Simulation summary

Calculations on CdMgO₂ [R3̄m] with Boltzmann equation in r2SCAN yield a Wigner coherence term as a fraction of the total lattice thermal conductivity at 300 K (r2SCAN, Boltzmann transport) of 3.80 %, a ratio of maximum to minimum directional lattice thermal conductivity at 300 K from the Boltzmann transport equation with the r2SCAN functional of 1.12, a smallest principal value of the lattice thermal conductivity tensor at 300 K calculated with the r²SCAN functional of 8.10 W/(m K), an average frequency-normalised phonon linewidth at 300 K (Boltzmann transport, r2SCAN) of 2.55 % and a directionally averaged lattice thermal conductivity κ_L at 300 K from the r2SCAN phonon BTE of 8.73 W/(m K). With r²SCAN, we obtain for perovskite GaLuO₃ [Pnma] a formation energy from the elements of -2.97 eV/atom. Calculations on PbZr₃O [Cmcm] with r²SCAN yield a formation energy from the elements of -1.25 eV/atom. With r2SCAN+rVV10, we obtain for Li₂RbP [Pmmn] a density ρ of 2.35 g/cc, a decomposition energy (negative if stable) of -11 meV atom⁻¹ and an atomisation energy per atom of 2.56 eV/atom.